{"formula": "Ca2CoMoO6", "sg": "I4/m", "xc": "GGA-PBEsol", "formation enthalpy [eV per atom]": -2.31}
{"formula": "AlGaIn₂P₄", "sg": "Pm", "case": "sulfur atom occupying a phosphorus lattice site (site 3 of 8), 1 out of 16", "xc": "HSE", "computed maximum bandgap in the neighbourhood of the Fermi energy [eV]": 1.377, "computed energy gap between occupied and unoccupied states [eV]": 0.000, "experiment": "undoped Al0.25Ga0.25In0.5P (alloy, F-43m): band gap = 2.25 eV (disordered alloy, at direct-indirect crossover composition)"}
{"formula": "AgSbGa₂S₅", "case": "tin atom occupying an antimony lattice site in a sheet, 1 out of 4", "xc": "GGA-PBEsol", "remark": "doubtful", "net magnetic moment of the simulation cell (spin only) [μB]": 0.333, "max. atomic spin moment ms [μB]": 0.039}
{"formula": "clinopyroxene FeNaGe₂O₆(110) surface", "case": "13.1 Å thick film", "xc": "GGA-PBEsol", "remark": "not the ground state", "max. atomic spin moment ms [μB]": 3.845}
{"formula": "Ni₃Pt₂Ir₂", "sg": "C2/m", "xc": "GGA-PBEsol", "V/N [Å3/atom]": 12.9}
{"formula": "AlZrHf₅As₂", "sg": "Amm2", "xc": "HISS", "V/N [Å3/atom]": 19.6}
{"formula": "Cd3ZnS2Te2", "sg": "Pmm2", "case": "neutral Cd vacancy (next to 4 Te), 32-atom cell, from the pure elements", "xc": "r2SCAN+rVV10", "energy of formation [eV]": 2.34}
{"formula": "Ag₅Pd(010) surface", "sg": "Cmmm", "case": "12.0 Å thick film", "xc": "r2SCAN+SOC", "electronic DOS in a window of about ±0.2 eV centered on the Fermi energy [states/eV per atom]": 0.260}
{"formula": "SnInMg₂Sr(100) surface", "sg": "I4mm", "case": "11.7 Å thick film", "xc": "r2SCAN+SOC", "remark": "doubtful: the k-mesh, or the interpolation on it, may be too coarse", "work function [eV]": 3.62}
{"formula": "Zn₂Ag₂CaBa(112̄0) surface", "sg": "P3̄m1", "case": "7.0 Å thick film", "xc": "HSE", "computed bandgap [eV]": 0.00}
{"formula": "CoRb₂I₄", "sg": "P2₁/m", "xc": "HSE", "computed maximum bandgap in the neighbourhood of the Fermi energy [eV]": 3.215, "computed energy gap between occupied and unoccupied states [eV]": 3.215, "max. atomic spin moment ms [μB]": 2.575}
{"formula": "UPAs", "sg": "P4/nmm", "case": "(100) surface, 3.8 Å film", "xc": "MVS", "max. atomic spin moment ms [μB]": 1.839}
{"formula": "CrW₄V₅(101) surface", "sg": "P4/mmm", "case": "11.8 Å thick film", "xc": "r²SCAN", "surface formation energy [J/m²]": 3.49}
{"formula": "Bi₂In₂SSeTe₄", "sg": "Cm", "xc": "r²SCAN", "remark": "doubtful: it includes the strain energy of another functional's geometry", "energy relative to the composition-weighted average of In₄SSeTe₄ and Bi₄SSeTe₄ in their Cm forms [meV per atom]": 11.86}
{"formula": "WNb₂S₅Se", "sg": "Cm", "case": "sheet, 1L", "xc": "r²SCAN", "computed bandgap [eV]": 0.00}
{"formula": "SnHgAs₂", "sg": "I4̄2d", "case": "neutral helium at an interstitial site, supercell size: 32 atoms", "xc": "r2SCAN+rVV10", "computed energy gap between occupied and unoccupied states [eV]": 0.000}